DFT results

When Ta4Hf8Sc4C15 [P2/c] is calculated with DFT-r2SCAN, the formation energy is -0.94 eV/atom.
When SnZnRu2 [Fm-3m] is calculated with DFT-PBEsol, the net magnetic moment is 0.00 μB/atom.
We ran r2SCAN+rVV10 on VLi2F6 [P2/m] and found that its volume is 10.6 Å³/atom.
When Ti5In2O12 [C2/m] is calculated with DFT-r2SCAN, the volume is 12.7 Å³/atom.
We ran r2SCAN+rVV10 on La3RbTe4 [P6_3/mmc] and found that its net magnetic moment is 0.00 μB/atom.
We ran DFT-r2SCAN on RePt8 [I4/mmm] and found that its net magnetic moment is 0.00 μB/atom.
We ran RPBE on a (001) slab of IrNi40CuTe32 [Pm] (remark: on the CuIrTe6 side of (001), next to Ir) and found that its energy of H2's fragments side by side in RPBE is -0.22 eV.
We ran r2SCAN+rVV10 on HgCs2SiTe4 [C2] and found that its shear modulus is 6 GPa and its Young's modulus is 16 GPa.
When CaMnPt6Al2 [I4/mmm] is calculated with DFT-r2SCAN, the density is 13.21 g/cm³, the energy above competing phases is 234 meV/atom, the cohesive energy is 5.39 eV/atom and the states at Fermi level is 0.29 per eV per atom.
We ran DFT-r2SCAN on the (021) surface of Cr2GeO6 [Pmn21] and found that its surface energy is 1.23 J/m2.
When a neutral cadmium vacancy (VCd) in In3Cd6Li3Te4Se8 [P-4] is calculated with r2SCAN+rVV10, the change of the net moment by a vacancy is 0.00 μB.
When Ta2W3Ni4 [I4mm] is calculated with DFT-r2SCAN, the volume is 13.9 Å³/atom.
We ran DFT-r2SCAN on a (031) slab of CoMnSc [Imma] and found that its work function is 3.38 eV.
We ran DFT-r2SCAN on NbBiK2O6 [Fm-3m] and found that its formation energy is -2.00 eV/atom.
When Hf2In8Sc10BaSe24 [R-3m] (treated as non-magnetic) is calculated with r2SCAN+rVV10, the formation energy is -1.50 eV/atom.
When hydrogen in an interstitial position (H_i) in ordered GeTe0.5S0.5 [P2_1/c] is calculated with r2SCAN+rVV10, against HSE06's band edges, the defect's donor level, below the conduction-band bottom is 0.40 eV, the defect's acceptor level, above the valence-band top is 0.74 eV, the defect's deepest level, from the nearer band edge is 0.40 eV and the formation energy of interstitial H⁺ at the valence-band top is 0.78 eV.
We ran DFT-r2SCAN on Ti4GdC2O4 [P2/m] (element: O) and found that its mean screening shift of O 1s is 0.62 eV.
When the (101) surface of BaSr2SiO5 [I4/mcm] is calculated with DFT-r2SCAN (remark: on (101), with the saddle 0.09 eV below the gas), the barrier to splitting gaseous H2 in r2SCAN is 0 eV.
We ran DFT-HSE06 on K2MgZn5O7 [Pmn21] and found that its computed least direct gap is 2.75 eV, its density is 4.56 g/cm³ and its energy above competing phases is 23 meV/atom.
When BeHg3Se4 [I-42m] is calculated with r2SCAN+rVV10, the net magnetic moment is 0.00 μB/atom.
We ran r2SCAN+U on Mo16Mg8O31F [Cm] and found that its shear modulus is 45 GPa and its Young's modulus is 122 GPa.
We ran DFT-HSE06 on In4Al4Se3S5 [Cc] and found that its computed least direct gap is 2.24 eV and its computed band gap with spin-orbit coupling is 2.16 eV.
When SnAl2Se4 [C2/c] is calculated with r2SCAN+rVV10, the volume is 26.5 Å³/atom.
When Sr3GeO [Pnma] is calculated with DFT-r2SCAN, the formation energy is -1.60 eV/atom.